We ran B1WC on orthorhombic ordered Mg$_{0.25}$Cd$_{0.25}$Zn$_{0.5}$Te (space group Fmm2, #42) and found that its computed band gap is 2.10 eV.